{"formula": "monoclinic ZrO2", "sg": "P21/c, #14", "case": "interstitial nitrogen atom, total magnetic moment 1 μB for q = +2 and 0 μB for q = +1", "xc": "HISS", "remark": "such values missed their lab check", "PL band width W(0 K) for electron capture by the +2 state [eV]": 0.45}
{"formula": "4H-SiC", "sg": "P63mc, #186", "case": "missing carbon atom complexed with fluorine on the carbon site, h and k C sites, moment 0 μB for q = +1 and 1 μB for q = 0, metastable structure for q = 0", "xc": "HISS", "remark": "it has rearranged away from the named sites; such values missed their lab check", "PL band width W(0 K) for electron capture by the +1 state [eV]": 0.39, "emission FWHM at 0 K for hole capture in charge state 0 [eV]": 0.42}
{"formula": "alpha-quartz SiO2", "sg": "P3221", "case": "Ga on Si's site next to Zr on Si's site, net spin 2 μB at charge +1 and 1 μB at charge 0, in a metastable form at charge +1", "xc": "DD-r2SCAN", "remark": "the same atoms are lower as another defect; such values missed their lab check", "PL band width W(0 K) for electron capture by the +1 state [eV]": 0.65}